Computed values

WMoSi$_4$ (C2/m), (001) biaxial strain, ε = +0.75% by PBE → volume per atom 13.8 Å^3/atom